[GGA-PBE] SnBiSbTe4, 2D sheet, uniaxially strained in-plane by +3%, normal to a shortest lattice vector, remaining dimensions unchanged: mean distance to the nearest neighbour = 3.113 Å, height between the outermost atoms = 11.06 Å, shortest distance from Bi to its first shell of neighbours = 3.082 Å, longest distance from Bi to its first shell of neighbours = 3.309 Å
[GGA-PBE] Nb3Fe3Ga2C2 (space group No. 115), lattice parameters set to Cr3Fe3Ga2C2 values: mean distance to the nearest neighbour = 2.038 Å, mean distance from the Nb site to its 2 nearest neighbours = 1.948 Å
[GGA-PBEsol] ordered Sn0.5Ge0.5Se2 (space group No. 14), +1.6% axial strain along [010] at fixed cross-section: mean distance to the nearest neighbour = 2.566 Å, shortest distance from Ge to its first shell of neighbours = 2.787 Å, longest distance from Ge to its first shell of neighbours = 2.809 Å
[GGA-PBEsol] indium vanadate (space group No. 88), +1.5% axial strain along [110] at fixed cross-section: mean distance to the nearest neighbour = 1.820 Å, shortest distance from V to its first shell of neighbours = 1.733 Å, longest distance from V to its first shell of neighbours = 1.740 Å
[GGA-PBE] MoN (space group P63/mmc), +3% shear strain between [11-20] and [1-100]: mean distance to the nearest neighbour = 2.156 Å, shortest distance from N to its first shell of neighbours = 2.138 Å, longest distance from N to its first shell of neighbours = 2.220 Å
[GGA-PBE] SnSi5Ge6 (space group No. 6), shear strain of +3.6% between the [010] and [100] directions: mean distance to the nearest neighbour = 2.429 Å, shortest distance from Ge to its first shell of neighbours = 2.384 Å, longest distance from Ge to its first shell of neighbours = 2.636 Å
[GGA-PBE] MgNiFe4O8 (space group No. 160), shear strain of +2.25% between the [11-20] and [0001] directions: mean distance to the nearest neighbour = 1.952 Å, shortest distance from O to its first shell of neighbours = 1.896 Å, longest distance from O to its first shell of neighbours = 2.111 Å
[GGA-PBE] wurtzite zinc oxide, +1.6% axial strain along [1-100] at fixed cross-section: mean distance to the nearest neighbour = 2.010 Å, shortest distance from Zn to its first shell of neighbours = 2.010 Å, longest distance from Zn to its first shell of neighbours = 2.017 Å
[GGA-PBEsol] HfSn2GeO8 (space group No. 47), under biaxial strain of +1.6% in the (100) plane, other dimensions fixed: mean distance to the nearest neighbour = 2.027 Å, shortest distance from Ge to its first shell of neighbours = 1.990 Å, longest distance from Ge to its first shell of neighbours = 1.990 Å
[GGA-PBEsol] LiIr (space group P-6m2), +6.75% shear strain between [0001] and [11-20]: mean distance to the nearest neighbour = 2.596 Å, shortest distance from Ir to its first shell of neighbours = 2.596 Å, longest distance from Ir to its first shell of neighbours = 2.742 Å
[GGA-PBEsol] ordered PdGe0.5Si0.5 (space group No. 31), +1.5% axial strain along [001] at fixed cross-section: mean distance to the nearest neighbour = 2.469 Å, shortest distance from Si to its first shell of neighbours = 2.432 Å, longest distance from Si to its first shell of neighbours = 2.864 Å
[GGA-PBE] ordered Sn0.2Ge0.4Si0.4 (space group No. 160), under biaxial strain of -3.6% in the (0001) plane, other dimensions fixed: mean distance to the nearest neighbour = 2.426 Å, shortest distance from Sn to its first shell of neighbours = 2.557 Å, longest distance from Sn to its first shell of neighbours = 2.733 Å
[GGA-PBE] gallium triiodide, 2D sheet: mean distance to the nearest neighbour = 2.820 Å, height between the outermost atoms = 3.268 Å, lattice constant a = 7.137 Å, mean distance from the Ga site to its 6 nearest neighbours = 2.820 Å
[r²SCAN+D3(BJ)] ScNbSe2Te2 (space group No. 187), lattice parameters set to YNbSe2Te2 values: mean distance to the nearest neighbour = 2.771 Å, mean distance from the Sc site to its 6 nearest neighbours = 2.699 Å
[r²SCAN] AlNO4 (space group No. 152), shear strain of +4.5% between the [0001] and [1-100] directions: mean distance to the nearest neighbour = 1.437 Å, shortest distance from O to its first shell of neighbours = 1.364 Å, longest distance from O to its first shell of neighbours = 1.377 Å
[DFT-LDA] CoNiSi2 (space group No. 31), shear strain of +2.25% between the [001] and [010] directions: mean distance to the nearest neighbour = 2.236 Å, shortest distance from Co to its first shell of neighbours = 2.231 Å, longest distance from Co to its first shell of neighbours = 2.698 Å
[GGA-PBEsol] tetragonal lead titanate (space group No. 99), under biaxial strain of +1.6% in the (001) plane, other dimensions fixed: mean distance to the nearest neighbour = 2.007 Å, shortest distance from Ti to its first shell of neighbours = 1.765 Å, longest distance from Ti to its first shell of neighbours = 1.998 Å
[PBE+D3(BJ)] ordered Hf0.6Zr0.4S2 (space group No. 164), shear strain of +1.5% between the [1-100] and [11-20] directions: mean distance to the nearest neighbour = 2.541 Å, shortest distance from S to its first shell of neighbours = 2.538 Å, longest distance from S to its first shell of neighbours = 2.557 Å
[GGA-PBEsol] TiZn2 (space group P63/mmc), on the lattice of MgZn2: mean distance to the nearest neighbour = 2.663 Å, mean distance from the Ti site to its 16 nearest neighbours = 3.030 Å
[GGA-PBE] ordered W0.5Mo0.5Se2, 2D sheet: mean distance to the nearest neighbour = 2.543 Å, height between the outermost atoms = 3.349 Å, lattice constant a = 3.318 Å, lattice constant b = 5.749 Å, mean distance from the Se site to its 3 nearest neighbours = 2.544 Å
[GGA-PBEsol] Y3Hf3CoHg2 (space group No. 38), -2.4% axial strain along [010] at fixed cross-section: mean distance to the nearest neighbour = 2.801 Å, shortest distance from Co to its first shell of neighbours = 2.494 Å, longest distance from Co to its first shell of neighbours = 2.949 Å
[GGA-PBEsol] NiZnTi2O6 (space group No. 146), -3% axial strain along [1-100] at fixed cross-section: mean distance to the nearest neighbour = 1.884 Å, shortest distance from Zn to its first shell of neighbours = 1.981 Å, longest distance from Zn to its first shell of neighbours = 2.207 Å
[rev-vdW-DF2] SnPtS2Se2 (space group No. 156), shear strain of +2.25% between the [11-20] and [0001] directions: mean distance to the nearest neighbour = 2.552 Å, shortest distance from Sn to its first shell of neighbours = 2.609 Å, longest distance from Sn to its first shell of neighbours = 2.705 Å
[GGA-PBEsol] MgCrPBr (space group No. 25), shear strain of +4.5% between the [010] and [001] directions: mean distance to the nearest neighbour = 2.431 Å, shortest distance from Mg to its first shell of neighbours = 2.453 Å, longest distance from Mg to its first shell of neighbours = 2.689 Å